According to GGA-PBEsol, CaNiGeSi2 [I4mm] has an average DOS within approximately ±0.2 eV of the Fermi level of 0.278 states/eV per atom, a Voigt–Reuss–Hill shear modulus of 50.74 GPa, a VRH Young's modulus of 130.1 GPa, a single-crystal elastic constant C11 of 149.3 GPa, a single-crystal elastic constant C12 of 69.45 GPa and a single-crystal elastic constant C13 of 71.51 GPa.